Computed values

1. tetragonal In₄GaP₅ (indium gallium phosphide) (space group #82): PET-OMat-S (machine-learned potential) bulk modulus 61 GPa
2. monoclinic FeMnO₃ (iron manganese oxide) (space group #11): PBEsol+DMFT largest local d moment surviving at long times in the paramagnet 3.785 μB, largest unscreened (instantaneous) d-shell local moment 3.815 μB
3. orthorhombic Ba-Ca-Zn compound BaCa₂Zn₁₁ (space group #71), +3.38% [001]/[100] shear strain: r²SCAN average nearest-neighbor distance 2.703 Å, shortest Zn–neighbor distance in the first coordination shell 2.565 Å, longest Zn–neighbour distance in the first coordination sphere 3.140 Å
4. tetragonal tin monoxide, -1.2% strain applied along the [110] axis: HSE06+D3(BJ) elastic strain energy 1.564 meV atom⁻¹, uniaxial stress (tension positive) -2.446 GPa
5. tetragonal Al-Mo compound AlMo (space group #141): PET-OMat-S (machine-learned potential) V/N 15.1 Å^3/atom
6. trigonal Cd-Rh-Pt compound Cd₆Rh₂Pt (space group #164): SevenNet-0 (machine-learned potential) V/N 18.6 Å^3/atom
7. orthorhombic YSeCl (space group #59): SevenNet-0+D3(BJ) (machine-learned potential) ΔHf -2.17 eV per atom
8. trigonal MnScSb₂ (manganese scandium antimonide) (space group #164): HSE06 c13 48.35 GPa, c33 104.7 GPa, c44 43.97 GPa, maximum site-projected spin moment 4.393 μB, polycrystalline Poisson's ratio ν (Hill average) 0.304, polycrystalline longitudinal elastic wave velocity vl 4.099 km s⁻¹